Simulation summary

Within HSE06 on r²SCAN geometries, Fe_Ga substitutional defect in the Ga core of a 60° full dislocation in gallium arsenide (GaAs) in #216 (Burgers vector 1/2⟨110⟩, line along ⟨110⟩, glide plane (111), core structure: glide set, with a 5/7 ring and a single period, one defect per 16.0 Å of line) (remark: the same calculation in r2SCAN missed its lab check in Si; includes the potential of a charged line, which depends on the cell) is found to have an E$_{b}$ to the dislocation (q = -1, E$_{b}$ > 0 attractive) of 0.53 eV.

HCOOH(ads) → COOH(ads) + H(ads) on Mo(321) at a C$_{6}$H$_{6}$ precoverage of 1.2 nm⁻² (1.67 nm² cell) was studied in optB88-vdW//rev-vdW-DF2 (remark: the same calculation in rev-vdW-DF2 missed its lab check on clean surfaces' barriers; the clean surface's cell may differ in width), where its change in transition-state energy from the clean surface, with both energies relative to the gas equals -0.08 eV.

Within r²SCAN, an ordered alloy with Mg on 1 of 8 Ga sites in GaN in P63mc (wurtzite structure, neutral Ga7MgN8 cell of symmetry P3m1, in tension along [0001], other stresses relaxed) (remark: run without spin, though a magnetic state lies lower at the highest stress) is found to have a transverse strain ε_[2-1-10] under an applied tensile strain of 1% of -0.2 %, a transverse strain ε_[2-1-10] under an applied tensile strain of 2.5% of -0.6 %, a transverse strain ε_[2-1-10] under an applied tensile strain of 5% of -1.0 %, a transverse strain ε_[2-1-10] under an applied tensile strain of 7.5% of -1.3 %, a transverse strain ε_[2-1-10] under an applied tensile strain of 10% of -1.6 % and a transverse strain ε_[2-1-10] under an applied tensile strain of 12.5% of -1.7 %.

Within r²SCAN, a Zn atom (bonded to 4 O; 3.16 Å from the defect) at interstitial H (charge -1; as a hydroxyl; nearest metals Zn at 2.5 Å, Zn at 2.6 Å, Zn at 3.0 Å, Ga at 3.0 Å and Zn at 3.2 Å) in a-GaZnO (Ga:Zn = 1:1) (remark: not checked against measurements; a learned potential made the glass; metals trap two of the electrons; without the cell's charged background, about 0.2 eV higher per unit of positive charge; with the core hole its sign may differ) is found to have an initial-state ΔBE(Zn 1s) vs. the Zn mean in the defect-free film of -0.56 eV and an initial-state Zn 1s core-level binding energy shift relative to the same atom in the defect-free structure of -0.56 eV.

A vacant Si site paired with P substituting for Ge (VSi–PGe) in zinc-blende SiGe (an ordered alloy, charge +1, C3v symmetry, local vibrational mode: the only one, 2-fold degenerate) was studied in PBEsol at r²SCAN's lattice, where its harmonic vibrational frequency (64-site supercell, single k-point) equals 425 cm^-1.

Within r²SCAN with half a core hole, an O atom (neighbours Ga at 1.80 Å (which has 4 O), Zn at 1.89 Å (4 O), Zn at 1.95 Å (4 O)) in a-In–Ga–Zn–O with cation ratio In:Ga:Zn = 1:3:6 (defect-free, quenched sample 8, 1 eV broadening, energy scale calibrated to ZnO's measured peak) (remark: not checked against measurements; a learned potential made the glass) is found to have a maximum cross-section σ$_{max}$ of the 1st of 4 O K-edge absorption peaks of 1.01 Mb, an O K-edge XANES peak height (absolute cross section, 2nd of 4 peaks) of 1.09 Mb, a σ$_{abs}$ at the 3rd of 4 O K-edge peaks of 0.70 Mb and a σ$_{abs}$ at the 4th of 4 O K-edge maxima of 0.51 Mb.

Within HSE, an N dangling bond (backed by three Ga) with added F near the interface of SiO2 on the polar faces of GaN (1.1 Å into the GaN from interface 2, the N face, (000-1), of GaN against SiO2) (remark: one site in one model; a lower structure may be missing; the passivant doesn't stay bonded at the defect; the defect moves or rebonds away from this site; this method missed its lab check) is found to have a thermodynamic charge transition level ε(0/-2) referenced to the GaN valence band maximum of 2.29 eV.

Au on Ti's site in tetragonal SrTiO3 in I4/mcm (charge 0, spin 1/2, about C1 symmetry, nucleus: Au with 6 O at 1.98 to 2.15 Å, part of the defect and with the most spin) was studied in HSE (remark: transition-metal guests' couplings missed their lab check; this charge is never the stable one; some of the distortion may be the host's own; the orbital term is left out, and may be large), where its isotropic hyperfine parameter a for ¹⁹⁷Au equals -58.4 MHz and its dipolar part T of the ¹⁹⁷Au hyperfine coupling (A∥ = a$_{iso}$ + 2T) equals 19.9 MHz.

Within r²SCAN-D4//ωB97X-D3(BJ), the gas-phase dissociative electron attachment e⁻ + SeMe(tBu) → SeMe⁻ + tBu (remark: not checked against measurements) is found to have a reaction threshold energy from thermochemistry at 0 K of 0.55 eV.

Os substituting for Al (OsAl) in aluminum nitride (AlN) (charge -1, spin 1, about C3v symmetry, nucleus: N with 4 Al at 1.86 to 1.90 Å, 4.79 Å from the atom with the most spin, mean of 6 alike) was studied in PBEsol on HSE06 geometries, where its ¹⁴N Fermi contact hyperfine constant equals 1.76 MHz, its dipolar hyperfine coupling T of ¹⁴N (A∥ = A$_{iso}$ + 2T) equals 0.25 MHz, its ¹⁴N quadrupole coupling constant e²qQ/h equals -0.38 MHz and its spin-up minus spin-down electron count in the atom's Voronoi cell equals 0.009 electrons.

Si on O's site in bixbyite In2O3 in Ia-3 (charge +4, Si relaxed off the site, like an interstitial beside a vacancy, no free-carrier scattering, 1e20 defects/cm³) was studied in PBEsol (partly with r²SCAN force constants) + T-matrix and Boltzmann transport (remark: the same calculation in r2SCAN missed its lab check on dopants that give free carriers; the defect's scattering is probably a little low), where its lattice thermal conductivity κ$_{L}$ at room temperature including only the force-constant perturbation of the defect equals 5.93 W/mK.

Within r²SCAN ΔSCF on r²SCAN+rVV10 geometries, a surface O atom (bonded to 3 La, and to Si of the adsorbate; 0.4 Å above the adsorbate-free surface's top heavy atom) beside reacted SiMe3Cl (split into C3H9Si (on O) and Cl (on La)) on clean (0001) surface of hexagonal La$_{2}$O$_{3}$ (coverage 0.83 per nm²) (remark: its lab check passed, but had no case like this; the substrate's O line converged slowly; other products may be lower; a little less sure, as it converged slowly) is found to have an O 1s relative binding energy (substrate line set to zero) of 2.09 eV and an O 1s XPS shift due to final-state effects, measured from the substrate's own peak of 0.85 eV.